First-principles data

BeMgS2 (Pca2_1) by DD-r2SCANH -> DD-r²SCANH direct–fundamental gap difference Eg,dir − Eg 0.00 eV
Cs2HgSiTe4 (I-42m) by DD-r2SCANH with spin-orbit coupling -> DD-r²SCANH direct–fundamental gap difference Eg,dir − Eg 0.52 eV
Na2SbAsSe4 (P-1) by DD-r2SCANH with spin-orbit coupling -> DD-r²SCANH direct–fundamental gap difference Eg,dir − Eg 0.20 eV
AlB6O18ScSr6 (R-3) by DD-r2SCANH with spin-orbit coupling -> DD-r²SCANH direct–fundamental gap difference Eg,dir − Eg 0.05 eV
WO3 (R3c) by DD-r2SCANH with spin-orbit coupling -> DD-r²SCANH direct–fundamental gap difference Eg,dir − Eg 0.04 eV
AgInK2P2 (Ibam) by DD-r2SCANH with spin-orbit coupling -> DD-r²SCANH direct–fundamental gap difference Eg,dir − Eg 0.00 eV
Al2HfMgN4 (Pc) by DD-r2SCANH with spin-orbit coupling -> DD-r²SCANH direct–fundamental gap difference Eg,dir − Eg 0.48 eV
NaVWO6 (Cc) by DD-r2SCANH with spin-orbit coupling -> DD-r²SCANH direct–fundamental gap difference Eg,dir − Eg 0.23 eV
Br2Cl2MgNaRb (Pmc2_1) by DD-r2SCANH with spin-orbit coupling -> DD-r²SCANH direct–fundamental gap difference Eg,dir − Eg 0.00 eV
Se7W2 (P3) by DD-r2SCANH with spin-orbit coupling -> DD-r²SCANH direct–fundamental gap difference Eg,dir − Eg 0.00 eV
Al3BO6 (Pnma) by DD-r2SCANH -> DD-r²SCANH direct–fundamental gap difference Eg,dir − Eg 0.15 eV
F6MgPd (R-3) by DD-r2SCANH with spin-orbit coupling -> DD-r²SCANH direct–fundamental gap difference Eg,dir − Eg 0.00 eV